Computed values

[r²SCAN+rVV10] bare TiN(100) surface, inhibitor layer of trimethoxy(propyl)silane (bound by Si(nPr)(OMe)3 → SiC5H13O2* + CH3O*), 1.78 nm² surface unit cell, packing density 0.6 molecules/nm² (remark: its electronic state is in doubt): fractional surface coverage by the molecules' van der Waals spheres = 0.35, diameter of the largest pinhole in the layer = 9.2 angstrom, mean h_top of the molecules, measured from the surface = 4.5 angstrom
[r²SCAN+rVV10] clean Ru(0001), inhibitor layer of 1-hexyne (bound by BuCCH → C6H9* + ½ H2), 1.57 nm² surface unit cell, packing density 0.6 molecules/nm²: fractional surface coverage by the molecules' van der Waals spheres = 0.22, diameter of the largest pinhole in the layer = 8.5 angstrom, mean h_top of the molecules, measured from the surface = 4.8 angstrom
[r²SCAN+rVV10] clean Cu(111), inhibitor layer of benzaldehyde (bound by benzaldehyde → C7H5O* + ½ H2), 1.48 nm² surface unit cell, packing density 0.7 molecules/nm² (remark: this layer may not form): fractional surface coverage by the molecules' van der Waals spheres = 0.26, diameter of the largest pinhole in the layer = 7.9 angstrom, mean h_top of the molecules, measured from the surface = 4.1 angstrom
[r²SCAN+rVV10] amorphous Al2O3 with 7.2 OH/nm², inhibitor layer of (dimethylamino)dimethyl(3,3,3-trifluoropropyl)silane (bound by SiMe2(C2H4CF3)(NMe2) + H* → SiC5H10F3* + C2H7N), 1.11 nm² surface unit cell, packing density 0.9 molecules/nm² (remark: one patch of a glass that a learned potential made; the slab has a lower form): fractional surface coverage by the molecules' van der Waals spheres = 0.43, diameter of the largest pinhole in the layer = 5.9 angstrom, mean h_top of the molecules, measured from the surface = 3.6 angstrom
[r²SCAN+rVV10] amorphous SiO2 with 4.1 OH/nm², inhibitor layer of imidazole (bound by imidazole → imidazole*), 1.45 nm² surface unit cell, packing density 0.7 molecules/nm² (remark: one patch of a glass that a learned potential made; the slab has a lower form; this layer may not form): fractional surface coverage by the molecules' van der Waals spheres = 0.19, diameter of the largest pinhole in the layer = 10.4 angstrom, mean h_top of the molecules, measured from the surface = 0.5 angstrom